Calculated properties

- clean m-HfO2(-111), surface Hf atom (bonded to 6 O, and to N of the adsorbate; 1.1 Å below the adsorbate-free surface's top heavy atom) beside intact adsorbed SiMe2(NMe2)2, coverage = 0.76/nm2: r²SCAN+rVV10 (remark: at best metastable, as a reacted form is lower) shortest bond length Hf-O 2.06 Å, longest bond length Hf-O 2.27 Å, bond length Hf-N (to the adsorbate) 2.62 Å